Calculations on PmP2O6Br (Pbcm) with r2SCAN+rVV10 yield a cell volume per atom of 14.7 Å³/atom. Calculations on BeAlZrBO6 (P-1) with r²SCAN yield a K0 of 228 GPa. Calculations on GaHf2O4 (P1) with r²SCAN yield a crystal density of 9.27 g/cc, a formation energy ΔEcp relative to the most competing phases of 89 meV per atom, a cohesive energy per atom of 7.02 eV/atom and a density of states at the Fermi energy of 0.04 per eV per atom. Calculations on MgZrS3 (R-3) with G0W0 with spin-orbit coupling yield a calculated E_gap of 2.70 eV. Calculations on LiMnC (Pbcm) with r²SCAN yield a magnetic moment of 0.00 μ_B/atom. With r²SCAN, we obtain for LaGaWO6 (P2/c) a magnetic moment of 0.00 μ_B/atom. Calculations on FeNi2Ge2As (Pnma) with r²SCAN yield a cell volume per atom of 13.7 Å³/atom. Calculations on La4Sb3As (Pm-3m) with r2SCAN+rVV10 yield an E_f of -1.56 eV/atom.